Calculated properties

| Crystal | Symmetry | Case | Method | Remark | Result |
|---|---|---|---|---|---|
| Mo6MgCd | P-4m2 | 2 + 2 superlattice | hybrid DFT (HSE06) | - | mean atomic volume 16 A^3/atom |
| TaNbMo6 | P4/mmm | 2 + 2 superlattice | DFT (PBEsol) | - | mean atomic volume 16 A^3/atom |
| Sr3Ca3Zn2 | Pmma | 2 + 2 superlattice | SevenNet-l3i5 (machine-learned potential) | - | heat of formation -0.1 eV per atom |
| InSb2Te4 | - | ultrathin sheet, bilayer, parallel stacking, Te over Sb | DFT (LDA) | - | work function φ 4.6 eV |
| HfPdSi | Pnma, #62 | - | vdW-DF3-opt2 | doubtful: it includes the strain energy of another functional's geometry | heat of formation -1.0 eV per atom |
| AgAsS | Pnma, #62 | - | hybrid DFT (HSE06) | doubtful: it includes the strain energy of another functional's geometry | heat of formation -0.1 eV per atom |
| Fe2CoNi4W | P4/mmm, #123 | 1/1 SL | PET-OMat-S (machine-learned potential) | - | mean atomic volume 11 A^3/atom |
| Ag4Au2InSn | P3m1, #156 | 2/2 SL | DFT (PBEsol) | - | heat of formation 0.0 eV per atom |